| Crystal | Symmetry | Method | Result |
|---|---|---|---|
| Mg3Cd3Se5Te | P3m1 | PET-OMat-S (machine-learned potential) | elastic stiffness c44 6.20 GPa; Hill-averaged Poisson ratio 0.392; longitudinal sound speed in the polycrystalline material 3.562 km/s; transverse acoustic velocity vT in polycrystalline form 1.502 km/s; θD from the mean sound velocity 163.8 K |
| Cd4Zn2S3Te3 | P3m1 | Stillinger-Weber (force field) | elastic stiffness c44 27.09 GPa; Hill-averaged Poisson ratio 0.283; longitudinal sound speed in the polycrystalline material 4.204 km/s; transverse acoustic velocity vT in polycrystalline form 2.312 km/s; θD from the mean sound velocity 254.5 K |
| tetragonal Ir4Rh4Zn4MgAl3 | #111 | PET-OMAD-S (machine-learned potential) | elastic stiffness c44 118.4 GPa; Hill-averaged Poisson ratio 0.292; longitudinal sound speed in the polycrystalline material 5.195 km/s; transverse acoustic velocity vT in polycrystalline form 2.816 km/s; θD from the mean sound velocity 394.1 K |
| Ta6W | R-3 | EAM (force field) | elastic stiffness c44 69.07 GPa; Hill-averaged Poisson ratio 0.335; longitudinal sound speed in the polycrystalline material 4.261 km/s; transverse acoustic velocity vT in polycrystalline form 2.125 km/s; θD from the mean sound velocity 272.6 K |
| tetragonal intermetallic LaIrAl6 | #123 | SevenNet-0 (machine-learned potential) | elastic stiffness c44 22.02 GPa; Hill-averaged Poisson ratio 0.377; longitudinal sound speed in the polycrystalline material 4.889 km/s; transverse acoustic velocity vT in polycrystalline form 2.175 km/s; θD from the mean sound velocity 271.1 K |
| tetragonal Cd2Hg3Te5 (cadmium mercury telluride) | #119 | PET-OMat-S+D3(BJ) (machine-learned potential) | elastic stiffness c44 18.03 GPa; Hill-averaged Poisson ratio 0.364; longitudinal sound speed in the polycrystalline material 2.813 km/s; transverse acoustic velocity vT in polycrystalline form 1.302 km/s; θD from the mean sound velocity 133.5 K |
| trigonal Sn4HfS4Se6 | #156 | PET-OMat-S+D3(BJ) (machine-learned potential) | elastic stiffness c44 8.76 GPa; Hill-averaged Poisson ratio 0.254 |
| rhombohedral InAl3NSb3 | #160 | SevenNet-l3i5 (machine-learned potential) | elastic stiffness c44 16.12 GPa; Hill-averaged Poisson ratio 0.382; longitudinal sound speed in the polycrystalline material 3.925 km/s; transverse acoustic velocity vT in polycrystalline form 1.716 km/s; θD from the mean sound velocity 193.8 K |